DFT results

| formula | system | functional | remark | ΔE_IS(Cl 2p3/2) relative to Cl bonded to Nb in gaseous NbCl5, averaged over 5 such Cl atoms [eV] |
|---|---|---|---|---|
| Si(100)(2×1) with 0.5 ML OH and 0.5 ML H paired on each dimer, with OH confined to one side of the row | Cl atom (bonded to Nb; Cl-Nb 2.27 Å) of intact adsorbed NbCl5, adsorption density 0.85 nm⁻² | r2SCAN ΔSCF on r2SCAN+rVV10 geometries | not checked against measurements; the surface is metastable, as it has a lower form | -0.57 |